First-principles data

Within HSE06, N on O's site in RbTiO(PO4) (Pna21) (site 4a at 0.11 0.81 0.53) is found to have a transition level ε(3+/2+) measured from the VBM of 0.53 eV, a transition level ε(3+/2+) measured down from the CBM of 4.26 eV, a transition level ε(0/1−) measured from the VBM of 2.32 eV and a transition level ε(0/1−) measured down from the CBM of 2.47 eV. Within r2SCAN with HSE06 band edges, an Al_Si center in dimagnesium silicate (Cmc21) (remark: further charges may be stable) is found to have a transition level ε(0/1−) measured from the VBM of 1.53 eV and a transition level ε(0/1−) measured down from the CBM of 5.21 eV. La on Sr's site in Sr2InNbO6 (P21/c) was studied in r2SCAN with HSE06 band edges (remark: further charges may be stable), where its transition level ε(1+/0) measured from the VBM equals 4.39 eV and its transition level ε(1+/0) measured down from the CBM equals 0.89 eV. A Ge_Sb center in Ca5 Ga2 Sb6 (Pbam) (4h position, fractional coordinates 0.02, 0.4, 0.5) was studied in HSE06 (remark: further charges may be stable), where its transition level ε(0/1−) measured from the VBM equals 0.18 eV and its transition level ε(0/1−) measured down from the CBM equals 0.19 eV. Within r2SCAN with HSE06 band edges, S on F's site in SbO2F (Cc) (remark: further charges may be stable) is found to have a transition level ε(3+/1+) measured from the VBM of 1.55 eV, a transition level ε(3+/1+) measured down from the CBM of 1.69 eV, a transition level ε(1+/0) measured from the VBM of 2.66 eV, a transition level ε(1+/0) measured down from the CBM of 0.58 eV, a transition level ε(0/1−) measured from the VBM of 2.94 eV and a transition level ε(0/1−) measured down from the CBM of 0.29 eV. Within DD-RSH-CAM, a H_i center in β-YPS (C2/m) is found to have a transition level ε(1+/1−) measured from the VBM of 5.80 eV and a transition level ε(1+/1−) measured down from the CBM of 2.83 eV. Interstitial Zn in β-Zn2P2O7 (C2/m) was studied in r2SCAN with HSE06 band edges (remark: further charges may be stable), where its transition level ε(2+/0) measured from the VBM equals 4.33 eV and its transition level ε(2+/0) measured down from the CBM equals 1.61 eV. F on O's site in monazite-type BiPO4 (P21/c) (site 4e at 0.41 0.2 0.12) was studied in r2SCAN with HSE06 band edges (remark: further charges may be stable), where its transition level ε(1+/1−) measured from the VBM equals 4.28 eV and its transition level ε(1+/1−) measured down from the CBM equals 1.05 eV. Within HSE06, a C_As center in As1 P1 Sn1 Zn1 (I212121) is found to have a transition level ε(0/1−) measured from the VBM of 0.02 eV and a transition level ε(0/1−) measured down from the CBM of 1.12 eV. Within HSE06, a vanadium-for-Nb substitution in Ba2 Ga1 Nb1 O6 (Fm-3m) (remark: further charges may be stable) is found to have a transition level ε(2−/3−) measured from the VBM of 4.72 eV and a transition level ε(2−/3−) measured down from the CBM of 0.09 eV. Within r2SCAN with HSE06 band edges, F on O's site in Sr2AlNbO6 (Fm-3m) (remark: further charges may be stable) is found to have a transition level ε(1+/0) measured from the VBM of 3.70 eV and a transition level ε(1+/0) measured down from the CBM of 0.81 eV. Interstitial Au in anatase TiO2 (I41/amd) was studied in HSE06, where its transition level ε(3+/1+) measured from the VBM equals 2.52 eV and its transition level ε(3+/1+) measured down from the CBM equals 1.14 eV. A Pr_Zn center in Mg1 Se2 Zn1 (Pmn21) was studied in HSE06 (remark: 4f levels left out), where its transition level ε(1+/0) measured from the VBM equals 2.97 eV and its transition level ε(1+/0) measured down from the CBM equals 0.04 eV. An Er_Cd center in Cd1 Se4 Zn3 (P-43m) was studied in HSE06 (remark: 4f levels left out), where its transition level ε(1+/0) measured from the VBM equals 2.08 eV and its transition level ε(1+/0) measured down from the CBM equals 0.02 eV. Within r2SCAN, the Sr_Hf-Sr_Hf associate in hafnium zirconate (Pc) (ordered mixed crystal) (remark: the host may rearrange around Sr_Hf–Sr_Hf(0)) is found to have a transition level ε(0/2−) measured from the VBM of 0.56 eV. Within r2SCAN with HSE06 band edges, a C_N center in N1 O1 S2 Y3 (C2/m) is found to have a transition level ε(3+/2+) measured from the VBM of 0.37 eV, a transition level ε(3+/2+) measured down from the CBM of 2.86 eV, a transition level ε(2+/1+) measured from the VBM of 0.70 eV, a transition level ε(2+/1+) measured down from the CBM of 2.53 eV, a transition level ε(1+/0) measured from the VBM of 1.14 eV and a transition level ε(1+/0) measured down from the CBM of 2.10 eV. Within HSE06, a Lu_i center in Ge4 Lu6 O17 (P2/c) is found to have a transition level ε(3+/1+) measured from the VBM of 3.75 eV and a transition level ε(3+/1+) measured down from the CBM of 1.63 eV. Within HSE06, a C_O center in tungstia (P-421m) (Wyckoff 4e, x = 0.24, y = 0.74, z = 0.51) (remark: further charges may be stable; The perfect crystal gains by a distortion that a defect or a carrier set off in another calculation, so it is probably unstable at 0 K, and these numbers are for the undistorted form) is found to have a transition level ε(1+/0) measured from the VBM of 2.47 eV and a transition level ε(1+/0) measured down from the CBM of 0.01 eV. Within DD-RSH-CAM, a Vac_As center in Al1 As8 In7 (F-43m) (Wyckoff 16e, x = 0.88, y = 0.88, z = 0.88) (remark: further charges may be stable) is found to have a transition level ε(1+/0) measured from the VBM of 0.78 eV and a transition level ε(1+/0) measured down from the CBM of 0.00 eV. A Ni_V center in orthorhombic bismuth vanadium tetraoxide was studied in r2SCAN with HSE06 band edges (remark: further charges may be stable), where its transition level ε(2+/1−) measured from the VBM equals 1.06 eV, its transition level ε(2+/1−) measured down from the CBM equals 2.68 eV, its transition level ε(1−/2−) measured from the VBM equals 1.28 eV, its transition level ε(1−/2−) measured down from the CBM equals 2.45 eV, its transition level ε(2−/3−) measured from the VBM equals 1.98 eV and its transition level ε(2−/3−) measured down from the CBM equals 1.76 eV. A Sn_Ga center in Ba1 Ga2 O8 Si2 (C2/c) (crystallographic site 8f, atomic coordinates (0.08, 0.12, 0.53)) was studied in DD-RSH-CAM, where its transition level ε(1+/0) measured from the VBM equals 6.23 eV, its transition level ε(1+/0) measured down from the CBM equals 2.37 eV, its transition level ε(0/1−) measured from the VBM equals 6.50 eV and its transition level ε(0/1−) measured down from the CBM equals 2.10 eV. Within DD-RSH-CAM, an Al_N center in Al7 N8 Sc1 (Cm) (site multiplicity 4, Wyckoff letter b, coordinates 0.03, 0.26, 0.18) (remark: further charges may be stable) is found to have a transition level ε(3+/2+) measured from the VBM of 3.18 eV, a transition level ε(3+/2+) measured down from the CBM of 2.89 eV, a transition level ε(2+/1+) measured from the VBM of 3.58 eV, a transition level ε(2+/1+) measured down from the CBM of 2.49 eV, a transition level ε(1+/0) measured from the VBM of 3.93 eV and a transition level ε(1+/0) measured down from the CBM of 2.13 eV. Within HSE06, a Vac_Li center in Dy1 Li3 Sb2 (P-3m1) (on the 1a site, fractional coordinates 0, 0, 0) (remark: 4f levels left out) is found to have a transition level ε(0/1−) measured from the VBM of 0.00 eV and a transition level ε(0/1−) measured down from the CBM of 0.12 eV. A P_O center in baddeleyite (zirconium(IV) oxide) (Wyckoff 4e, x = 0.43, y = 0.17, z = 0.66) was studied in r2SCAN with HSE06 band edges (remark: further charges may be stable), where its transition level ε(3+/1+) measured from the VBM equals 2.89 eV, its transition level ε(3+/1+) measured down from the CBM equals 2.32 eV, its transition level ε(1+/1−) measured from the VBM equals 3.38 eV and its transition level ε(1+/1−) measured down from the CBM equals 1.83 eV.